Within DFT (LDA), BaCdO4V (I4mm, no. 107) is found to have a density of 6.739 g/cm³, an average distance from each atom to its closest neighbor of 2.054 Å, a unit cell dimension a of 3.783 Å, a length of lattice vector c of 12.55 Å and an average of the 9 shortest interatomic distances from the Cd site of 2.618 Å.
Within rev-vdW-DF2, WVP2Br2 (P-6m2) (remark: doubtful) is found to have a density of 6.789 g/cm³, an average distance from each atom to its closest neighbor of 2.498 Å, a unit cell dimension a of 3.232 Å, a length of lattice vector c of 12.34 Å and an average of the 6 shortest interatomic distances from the V site of 2.529 Å.
Within DFT (PBEsol), Cu2PtRh (P3m1, no. 156) is found to have a density of 13.40 g/cm³, an average distance from each atom to its closest neighbor of 2.594 Å, a unit cell dimension a of 2.661 Å, a length of lattice vector c of 17.19 Å and an average of the 12 shortest interatomic distances from the Cu site of 2.619 Å.
antiperovskite Fe3NNi ([110] axis strained uniaxially by +0.75%) was studied in DFT (PBEsol), where its density equals 7.667 g/cm³, its average distance from each atom to its closest neighbor equals 2.018 Å, its minimum distance from Ni to its nearest neighbors equals 2.628 Å, its maximum first-shell Ni–neighbour separation r_max equals 2.657 Å and its average transverse strain equals -0.247 %.
Within PBE+D3(BJ), Ga3InSe4 (P3m1, no. 156) is found to have a density of 5.171 g/cm³, an average distance from each atom to its closest neighbor of 2.514 Å, a unit cell dimension a of 3.829 Å, a length of lattice vector c of 16.18 Å and an average of the 3 shortest interatomic distances from the Se site of 2.525 Å.
MoNNb (P3m1, no. 156) was studied in DFT (PBEsol), where its density equals 8.827 g/cm³, its average distance from each atom to its closest neighbor equals 2.110 Å, its unit cell dimension a equals 3.084 Å, its length of lattice vector c equals 4.635 Å and its average of the 3 shortest interatomic distances from the Mo site equals 2.098 Å.
Ca2TiRuO6 (I4/m) was studied in DFT (PBE), where its density equals 4.670 g/cm³, its average distance from each atom to its closest neighbor equals 2.056 Å, its unit cell dimension a equals 5.425 Å, its length of lattice vector c equals 7.853 Å and its average of the 12 shortest interatomic distances from the Ca site equals 2.748 Å.
CHf3Mo3N5 (P3m1, no. 156) was studied in DFT (PBE), where its density equals 11.34 g/cm³, its average distance from each atom to its closest neighbor equals 2.189 Å, its unit cell dimension a equals 3.169 Å, its length of lattice vector c equals 15.25 Å and its average of the 6 shortest interatomic distances from the Hf site equals 2.240 Å.
Within DFT (PBEsol), La2Sc2SiSn (I4mm, no. 107) is found to have a density of 5.413 g/cm³, an average distance from each atom to its closest neighbor of 3.012 Å, a unit cell dimension a of 4.399 Å, a length of lattice vector c of 16.31 Å and an average of the 9 shortest interatomic distances from the Sn site of 3.178 Å.
Within DFT (r2SCAN), Se2Sn (Fd-3m, no. 227) is found to have a density of 5.622 g/cm³, an average distance from each atom to its closest neighbor of 2.721 Å, a unit cell dimension a of 10.94 Å and an average of the 3 shortest interatomic distances from the Se site of 2.721 Å. As measured, Se2Sn (trigonal, P-3m1) has a density of 6.01 g/cm³.
AlB2InN4 (P-6m2, no. 187) was studied in rev-vdW-DF2, where its density equals 3.575 g/cm³, its average distance from each atom to its closest neighbor equals 1.781 Å, its unit cell dimension a equals 3.085 Å, its length of lattice vector c equals 12.37 Å and its average of the 3 shortest interatomic distances from the In site equals 1.781 Å.
Within DFT (PBEsol), FPTa (Cmmm, no. 65) is found to have a density of 8.015 g/cm³, an average distance from each atom to its closest neighbor of 2.268 Å, a unit cell dimension a of 7.709 Å, a cell parameter along the b axis of 9.129 Å, a length of lattice vector c of 2.719 Å and a mean radius of the first coordination shell around the tantalum site of 2.168 Å.